Compound	Space group	System	Theory	Remark	Result
Y2Ni2Si	Immm	-	DFT (r2SCAN)	-	density of states within about 0.2 eV of the Fermi level 0.678 states/eV per atom
MnFe$_3$Co$_2$Pt$_4$	#25	-	SCAN+rVV10	-	density of states within about 0.2 eV of the Fermi level 0.618 states/eV per atom; spin polarisation near the Fermi level -51.96 %; largest spin moment on one atom 3.605 μB
InPbSb	#186	(0001) in-plane biaxial strain of +3%	DFT (r2SCAN)	doubtful	density of states within about 0.2 eV of the Fermi level 0.376 states/eV per atom
Sc$_3$TiPd$_4$	#139	-	DFT (r2SCAN)	-	density of states within about 0.2 eV of the Fermi level 0.844 states/eV per atom
Ca$_2$Ir$_2$Al	#71	-	SCAN+rVV10	-	density of states within about 0.2 eV of the Fermi level 0.440 states/eV per atom
ordered Al$_{0.25}$Ga$_{0.75}$As$_{0.25}$Sb$_{0.75}$	#156	(0001) in-plane biaxial strain of +2%	AM05	-	density of states within about 0.2 eV of the Fermi level 0.044 states/eV per atom
Ba2SnSb2	Immm	-	hybrid DFT (HSE06)	-	density of states within about 0.2 eV of the Fermi level 0.309 states/eV per atom
Fe$_3$Ni$_5$	#123	at a pressure of 9 GPa	PBEsol+SOC	-	density of states within about 0.2 eV of the Fermi level 0.784 states/eV per atom; largest spin moment on one atom 2.531 μB; largest orbital moment on one atom, in size 0.051 μB
NiAl$_2$	#12	(100) biaxial strain, ε$_∥$ = +1.5%, ε$_⊥$ = 0	rSCAN	-	density of states within about 0.2 eV of the Fermi level 0.379 states/eV per atom
Ca4AgSnN2	Amm2	-	r2SCAN-L	-	density of states within about 0.2 eV of the Fermi level 0.268 states/eV per atom
Ti$_4$AuAsC$_2$	#187	-	vdW-DF-cx	-	density of states within about 0.2 eV of the Fermi level 0.728 states/eV per atom
ordered In$_{0.5}$Ga$_{0.5}$As	#166	(11$\bar{2}$0) in-plane biaxial strain of +1.5%	DFT (PBEsol)	-	density of states within about 0.2 eV of the Fermi level 0.540 states/eV per atom; mean Fermi velocity 7.760 10⁵ m/s
ScTiCoIn	#99	-	DFT (LDA)	-	density of states within about 0.2 eV of the Fermi level 1.075 states/eV per atom; mean Fermi velocity 2.242 10⁵ m/s
YbCu$_2$	#227	in the YbPt$_2$ lattice	DFT (r2SCAN)	doubtful: two programs disagree under PBEsol	density of states within about 0.2 eV of the Fermi level 0.659 states/eV per atom
Zr$_2$PdNi$_3$In$_2$	#115	-	BLYP	-	density of states within about 0.2 eV of the Fermi level 0.807 states/eV per atom
Nb$_2$TaAu$_2$	#139	-	DFT (PBEsol)	-	density of states within about 0.2 eV of the Fermi level 0.663 states/eV per atom; shear modulus (Hill average) 72.09 GPa; Young's modulus (Hill average) 193.3 GPa; elastic constant C11 264.0 GPa; elastic constant C12 186.4 GPa; elastic constant C13 153.8 GPa
Ir$_4$Mg$_3$Si	#139	in the Ir$_4$Zn$_3$Si lattice	r2SCAN+SOC	-	density of states within about 0.2 eV of the Fermi level 0.318 states/eV per atom
Lu$_6$Ga$_2$N	#225	-	WC	-	density of states within about 0.2 eV of the Fermi level 0.803 states/eV per atom
MoZn$_2$	#63	-	DFT (PBEsol)	-	density of states within about 0.2 eV of the Fermi level 0.449 states/eV per atom
Co$_2$Pd$_3$Fe	#25	-	AM05	-	density of states within about 0.2 eV of the Fermi level 1.005 states/eV per atom; spin polarisation near the Fermi level -72.90 %; largest spin moment on one atom 2.938 μB
SrZrNi$_2$Sb$_2$	#160	-	revTPSS	-	density of states within about 0.2 eV of the Fermi level 0.234 states/eV per atom
Sr$_4$Pd$_3$Sn	#25	in the Sr$_4$Ag$_3$Sn lattice	DFT (r2SCAN)	-	density of states within about 0.2 eV of the Fermi level 0.484 states/eV per atom
CrFe$_3$Te$_4$	#215	-	v2-sregTM	-	density of states within about 0.2 eV of the Fermi level 1.021 states/eV per atom; spin polarisation near the Fermi level -65.89 %; largest spin moment on one atom 2.509 μB
Ba2CoOsO6	I4/mmm	on the lattice of Sr2CoOsO6	AM05	-	density of states within about 0.2 eV of the Fermi level 0.767 states/eV per atom; spin polarisation near the Fermi level 22.65 %; largest spin moment on one atom 2.532 μB